Compound	Case	Theory	Remark	Energy of the transition state relative to the gas-phase reactant [eV]
loss of one H atom from adsorbed HCHO to the Mo(110) surface, leaving HCO* and H*, at a CH₂CHCH₂ precoverage of 2.7 per nm²	surface cell area 1.12 nm²	optB88-vdW//rev-vdW-DF2	the same calculation in rev-vdW-DF2 missed its lab check on clean surfaces' barriers; any barrier to entering the layer is left out	-1.68
reaction Ru(C6H6)(tmm)* → Ru(C6H6)* + tmm* on Ru(0001) precovered with 7.5 NH per nm²	1.59 nm² cell, tmm: trimethylenemethane	RPBE//rev-vdW-DF2	the layer has a lower arrangement that the search missed; the barrier may be too high, as the path starts above the reactants' lowest state	3.63
HCHO* → CH₂* + O* on Ir(111) at a MeCp precoverage of 1.9 nm⁻²	surface cell area 1.61 nm²	RPBE//rev-vdW-DF2	any barrier to entering the layer is left out	0.97